First-principles data

rhombohedral MoB$_{2}$, molybdenum-site rhenium (Re$_{\mathrm{Mo}}$), 1 of 8 replaced
functional: mBEEF
density of electronic states g(E) within roughly 0.4 eV on either side of the Fermi level: 0.263 states/eV per atom

trigonal TiHf$_{4}$NbC$_{6}$ [P3m1, trigonal]
functional: r2SCAN meta-GGA
density of electronic states g(E) within roughly 0.4 eV on either side of the Fermi level: 0.189 states/eV per atom